La2Cu2O5 (C2/c)
functional: r2SCAN
formation energy: -2.37 eV per atom

Ti8Pt3B6 (Cmmm)
functional: r2SCAN
largest atomic moment: 0.54 μB
magnetisation: 0.00 T
size of the spin polarisation at Fermi level: 0.0 %
lead of parallel spins over the best other order: -8 meV per magnetic atom

C3Hf2N2Ta3 (I4/mmm)
functional: r2SCAN
volume: 11.3 Å³ per atom

Cu2Cr3SbSe8 (R-3m)
functional: r2SCAN
density: 5.83 g/cm³
energy above competing phases: -4 meV/atom
cohesive energy: 3.53 eV/atom
states at Fermi level: 0.27 per eV per atom